Calculated properties

formula	case	method	remark	result
gaseous MoCp2(OMe)2⁺	doublet, cation of: bis(cyclopentadienyl)dimethoxomolybdenum	ωB97X-D3(BJ)	-	lowest Hirshfeld spin population on one methoxo ligand 0.09; highest Hirshfeld spin population on one methoxo ligand 0.13
T-phase (P42/nmc) HfO2 (100) film with 7 layers of metal ions and vacuum on both sides	orientation given in the axes of a 3.6 × 3.6 × 5.2 Å cell, both faces clean	r2SCAN+rVV10	this method missed its lab check	change from the bulk in the spacing between cation layers 1 and 2 (counted from the surface, mean of both faces) -29.6 %; change from the bulk in the spacing between cation layers 2 and 3 (counted from the surface, mean of both faces) 24.4 %; change from the bulk in the spacing between cation layers 3 and 4 (counted from the surface, mean of both faces) -6.1 %
Σ57(774)[1-10] STGB in bcc Nb	-	PBEsol	the same calculation in r2SCAN missed its lab check	grain boundary energy 1.321 J/m²
non-crystalline InGaZnO4	Ga atom (with a share of the trapped electrons; neighbours O at 1.85, 1.93 and 1.97 Å; nearest metal Zn at 2.42 Å; 1.53 Å from the defect) at an O vacancy (charge 0; the missing O was bonded to 1 Ga and 3 Zn; nearest metals Ga at 1.5 Å, Zn at 1.5 Å, Zn at 2.6 Å, Zn at 2.7 Å and Ga at 3.6 Å)	LAK ΔSCF on r2SCAN geometries	not checked against measurements; a learned potential made the glass	core-level Ga 2p binding-energy shift (relative to its element's mean in the defect-free film) -0.29 eV